{"compound": "CoSi2 thermal ALD recipe (first pulse: Co(TMEDA)Cl2, second pulse: SiH3N(CH3)2, substrate: Co/Si-terminated CoSi2(110))", "system": "doses: 10 Pa for 2 s then 100 Pa for 10 s, with 5 s purges, tmeda: tetramethylethylenediamine", "method": "a mean-field microkinetic model on r²SCAN+rVV10//rev-vdW-DF2 (worse than guessing on published processes)", "remark": "this model missed its lab check; growth from the precursor alone may be false; the model has no sink for the precursor's carbon, so any that stays limits growth; some by-products' volatility is assumed; no growth of CoSi2, with solid C favoured; that may be false, as this functional puts deposition too far uphill", "net Co growth per cycle (100 °C) [atoms/nm²]": 0.00, "net Si growth per cycle (100 °C) [atoms/nm²]": 0.036, "net Co growth per cycle (300 °C) [atoms/nm²]": 0.025, "net Si growth per cycle (300 °C) [atoms/nm²]": 0.049, "net Co growth per cycle (400 °C) [atoms/nm²]": 0.00, "net Si growth per cycle (400 °C) [atoms/nm²]": 0.00}
{"compound": "CoCp(CO)2 → O3 thermal ALD of Co on Co(0001)", "system": "doses: 10 Pa for 2 s then 100 Pa for 10 s, with 5 s purges", "method": "a mean-field microkinetic model on optB88-vdW//rev-vdW-DF2 (worse than guessing on published processes)", "remark": "this model missed its lab check; the growth of metal is probably false, as such processes give oxides; the model has no sink for the precursor's carbon, so any that stays limits growth; self-limited growth, with solid Co3O4 favoured", "net Co growth per cycle (300 °C) [atoms/nm²]": 3.9}
{"compound": "thermal ALD of CoSi on Co/Si-terminated CoSi(100) from CoCp2, then Si2H6", "system": "doses: 10 Pa for 2 s then 100 Pa for 10 s, with 5 s purges", "method": "a mean-field microkinetic model on RPBE//rev-vdW-DF2 (worse than guessing on published processes)", "remark": "this model missed its lab check; growth from the precursor alone may be false; the model has no sink for the precursor's carbon, so any that stays limits growth; no growth of CoSi, with solid C favoured; that may be false, as this functional puts deposition too far uphill", "net Co growth per cycle (100 °C) [atoms/nm²]": 0.00, "net Si growth per cycle (100 °C) [atoms/nm²]": 0.00, "net Co growth per cycle (200 °C) [atoms/nm²]": 0.00, "net Si growth per cycle (200 °C) [atoms/nm²]": 0.00, "net Co growth per cycle (300 °C) [atoms/nm²]": 0.0075, "net Si growth per cycle (300 °C) [atoms/nm²]": 0.015}